DFT results

## amorphous In-Ga oxide (In:Ga = 2:1), In atom (bonded to 5 O at 2.08 to 2.15 Å), defect-free, quenched sample 8
HSE06 on r2SCAN geometries results
remark: such values missed their lab check, which had only other elements; a learned potential made the glass
¹¹⁵In C_Q: 237 MHz

## rocksalt PbS, F interstitial (F<sub>i</sub>), with the pure elements as reservoirs
HSE06 results
remark: a lower state may be missing; not checked against measurements
midgap formation energy: -2.27 eV
preferred defect charge q with the electron chemical potential at mid-gap: -1 e
charge-state -1 formation energy (E<sub>F</sub> at the VB maximum): -1.87 eV

## hydroxylated m-HfO<sub>2</sub>(-111) surface (OH coverage: 2.3 nm⁻² terminal, 2.3 nm⁻² bridging), band of the skeletal bend at Mo bonded to five F and two O (mixed with the skeletal bend at Hf bonded to F and six O; the higher in wavenumber of 2 such; one mode per cell) at the reacting site after the step O-H* + MoF6 → O-MoF5* + HF, 1.3 nm² cell
PBEsol results
remark: not checked against measurements; other bonds also changed, which the equation doesn't show; the product may have lower forms; less sure, as it couples to atoms that were held
absolute IR intensity A per cell (E-field perpendicular to the surface): 7.4 km/mol

## InGaZnO4 (P2/m), Li on Zn's site next to Zn on Ga's site, Ga and Zn ordered in rows, charge -1, spin 1/2, about C1 symmetry, nucleus: O with 1 Li at 1.95 Å and 3 In at 2.12 to 2.14 Å, 2.81 Å from the atom with the most spin
r2SCAN on HSE06 geometries results
¹⁷O C<sub>Q</sub>: 2.75 MHz
Voronoi atomic spin population ρ: 0.042 electrons

## Zn diffusion along the Ir(111)/Ti-terminated TiN(111) coincidence interface, matched at 16:13 surface cells, rotated by 13.9°, TiN strained by 0.8% and 0.8%
PBEsol results
remark: the same calculation in r2SCAN missed its lab check; an idealized interface; metastable, as the host can rebuild around the defect
Zn_Ir–V_Ir pair migration barrier along [-101]: 2.59 eV
Zn_Ir–V_Ir pair migration barrier along [1-21]: 2.59 eV

## non-crystalline Ga-Zn oxide of metal composition Ga:Zn = 2:1, O atom (bonded to 3 Ga; 2.54 Å from the defect) at an O vacancy holding one H (charge +1; as H on metal; the missing O was bonded to 2 Ga and 1 Zn; nearest metals Ga at 1.9 Å, Zn at 2.0 Å, Ga at 2.5 Å, Ga at 2.5 Å and Zn at 3.5 Å)
r2SCAN results
remark: not checked against measurements; a learned potential made the glass; includes a lasting rearrangement of the glass; without the cell's charged background, about 0.2 eV higher per unit of positive charge; with the core hole its sign may differ
O 1s binding energy shift in the initial-state approximation, relative to the O mean in the pristine film: 1.13 eV
O 1s binding energy shift without final-state effects, relative to the same atom in the absence of the defect: 0.65 eV

## ordered Ga<sub>0.5</sub>Al<sub>0.5</sub>Sb (P-4m2), B interstitial (B<sub>i</sub>), an ordered alloy, in the growth that favours it most, with chemical potentials relative to the elements of 0 eV for B
r2SCAN+rVV10 with HSE06 band edges results
remark: a lower state may be missing; the defect may not keep this charge in a larger cell; not checked against measurements
charge-state +2 formation energy (E<sub>F</sub> at the VB maximum): 3.69 eV

## clean NiSi(010) surface (indexed in Pnma with b as the shortest axis), surface Ni atom (bonded to 4 Si, and to Cl of the adsorbate; 0.2 Å above the adsorbate-free surface's top heavy atom) beside intact adsorbed AlMeCl2, coverage 0.89 per nm²
PBEsol ΔSCF on r2SCAN+rVV10 geometries results
remark: its lab check passed, but had no case like this; the thin slab distorts; the surface is metastable, as it has a lower form; at best metastable, as a reacted form is lower
binding energy offset of the nickel 2p3/2 photoemission peak from the substrate's own peak: -0.82 eV